{"formula": "Ba₂FeNbO₆", "sg": "Fm3̄m", "case": "tin dopant on a niobium site, substituted fraction x = 1/4", "xc": "PBEsol+DMFT", "remark": "not the ground state", "largest lasting moment of a d shell in the paramagnet [μB]": 4.693, "largest instantaneous moment of a d shell [μB]": 4.721}